Calculations on an O vacancy (charge +2; 5.2 Å into the amorphous SiO2 from the interface; nearest its centre are Si at 2.2 Å, O at 2.2 Å and O at 2.3 Å) in a stack of layer of SiO2 on top of Si3N4 with PBEsol on HSE06 geometries (remark: atoms' shifts narrowly missed their lab check; one small model of the interface) yield a defect-induced initial-state O 1s core-level shift for one atom 2.9 Å from the defect center of 1.55 eV, a defect-induced initial-state O 1s core-level shift for one atom 3.0 Å from the defect center of 1.21 eV, a defect-induced initial-state Si 2p core-level shift for one atom 3.1 Å from the defect center of 1.39 eV, a defect-induced initial-state O 1s core-level shift for one atom 3.2 Å from the defect center of 2.56 eV, a defect-induced initial-state Si 2p core-level shift for one atom 3.6 Å from the defect center of 1.64 eV and a defect-induced initial-state O 1s core-level shift for one atom 3.7 Å from the defect center of 1.15 eV.
With HSE06, we obtain for the carbon-nitrogen pair (C_B–N_B) in h-boron nitride [#194] (at the measured lattice, charge 0, spin 1/2, about C1 symmetry, nucleus: N with 1 N at 1.40 Å and 2 B at 1.43 to 1.47 Å, 1.4 Å from the atom with the most spin) an isotropic hyperfine parameter A_iso of ¹⁴N of -3.53 MHz, a nitrogen-14 anisotropic hyperfine parameter (A∥ − a)/2 of 2.60 MHz, a ¹⁴N NQCC of 3.76 MHz, a quadrupole asymmetry parameter of 0.41, a net unpaired spin inside the atomic Voronoi polyhedron of 0.043 electrons and a s contribution to the site's PAW-sphere spin magnetisation of -0.001 electrons.
With PBEsol on rescaled r2SCAN geometries, we obtain for a suspended (10-10)-oriented film, 0.71 nm in thickness, of Ta2N (ditantalum nitride) [#164] (8 atomic layers, both faces Ta-terminated and cut 0.89 Å above the next Ta layer) (remark: not checked against measurements) a per-atom excess energy E_exc vs. bulk (0 K, extra atoms vs. Ta metal) of 0.679 eV atom⁻¹ and an E_excess/A_nominal at 0 K (surplus atoms vs. metallic Ta) of 2.91 J m-2.
Calculations on interstitial oxygen near the interface between amorphous HfO2 and the underlying amorphous SiO2 (1.0 Å into the amorphous HfO2 from interface 2, bonded to 2 Hf + 1 O at charge +2, bonded to 2 Hf + 1 Si at charge -2) with TASK (remark: one site in one model; the glass itself may hold the carrier; the defect moves or rebonds away from this site; the same calculation in HSE06 missed its lab check) yield a (+2/0) charge transition level above the VBM of amorphous HfO2 of 0.20 eV.